r2SCAN+rVV10 run on fluorinated (001) surface of monoclinic HfO2 with a bridging F coverage of 7.6 nm⁻², surface Hf atom (bonded to 4 O and 2 F, and to N of the adsorbate; 1.0 Å below the adsorbate-free surface's top heavy atom) beside intact adsorbed aniline, coverage 0.95 per nm² (remark: one of several forms of this termination; the surface is metastable, as it has a lower form) finished: smallest bonded Hf–O distance = 1.93 Å, maximum bond distance r_max(Hf–O) = 2.26 Å, smallest bonded Hf–F distance = 2.11 Å, maximum bond distance r_max(Hf–F) = 2.18 Å, length of the Hf-N bond to the adsorbed species = 2.39 Å